We ran r²SCAN+D3(BJ) on a neutral Sn interstitial in SnPt2S3Se3 (P3m1) (36-atom cell, from the pure elements) and found that its formation energy is 1.29 eV.
When neutral Hg on the Cd site (Hg_{Cd}) (site 2 of 2) in cadmium mercury zinc telluride (Cd₂HgZnTe₄) (P3m1, trigonal) (supercell size: 32 atoms, reference: pure elements) is calculated with PET-MAD-S 1.6+D3(BJ) (machine-learned potential), the formation energy is 0.72 eV.
We ran DFT (PBEsol) on a neutral H interstitial in RbZn4As3 (P4/mmm) (32-atom cell, from the pure elements) and found that its formation energy is 0.67 eV.
When a neutral Cl vacancy (4-fold site) in Cs2AgInBr3Cl3 (Fmm2) (30-atom cell, from the pure elements) is calculated with DFT (PBEsol), the formation energy is 2.04 eV.
We ran DFT (r2SCAN) on a neutral Bi interstitial (Biᵢ) in half-Heusler yttrium platinum bismuth (supercell size: 24 atoms, reference: pure elements) and found that its formation energy is 4.37 eV.
We ran MACE-MPA-0 (machine-learned potential) on neutral Zn on the Ag site (Zn_{Ag}) in Zn-Ag compound ZnAg₃ (P6₃/mmc, hexagonal) (24-atom supercell, Ag-rich conditions) and found that its formation energy is 0.06 eV.
We ran PET-MAD-S 1.6 (machine-learned potential) on a neutral N vacancy defect (Vac_{N}) (site 3 of 3) in Ga₂Al₂N₃P (Cm, monoclinic) (supercell size: 32 atoms, reference: pure elements) and found that its formation energy is 3.81 eV.
When a neutral Te vacancy defect (Vac_{Te}) in cubic germanium(II) telluride (32-atom supercell, Ge-rich conditions) is calculated with MACE-MPA-0 (machine-learned potential), the formation energy is 1.69 eV.
When a neutral Pd vacancy defect (Vac_{Pd}) in cesium palladium iodide (Cs₂PdI₆) (Fm3̄m, cubic) (supercell size: 36 atoms, reference: pure elements) is calculated with DFT (r2SCAN) (remark: doubtful: it includes the strain energy of another functional's geometry), the formation energy is 3.39 eV.
We ran DFT (PBEsol) on neutral Mn on the Pd site (Mn_{Pd}) (site 1 of 2) in Mn-Pd compound MnPd₂ (Pnma, orthorhombic) (24-atom supercell, Mn-rich conditions) and found that its formation energy is 0.35 eV.
We ran MACE-MPA-0 (machine-learned potential) on neutral Bi on the Sb site (Bi_{Sb}) (site 4 of 5) in BiSb₅Te₉ (P1, triclinic) (supercell size: 30 atoms, reference: pure elements) (remark: doubtful: it includes the strain energy of another functional's geometry) and found that its formation energy is -0.25 eV.
We ran PET-OMat-S (machine-learned potential) on a neutral S vacancy defect (Vac_{S}) (next to 2 Mg and 2 Zn) in magnesium cadmium zinc sulfide (MgCdZn₂S₄) (Amm2, orthorhombic) (supercell size: 32 atoms, reference: pure elements) and found that its formation energy is 4.02 eV.